Computed values

Calculations on Ga5N2As3 (R3m) (under 6 GPa) with r²SCAN+D3(BJ)-ATM yield a volume per atom of 16.8 Å³/atom.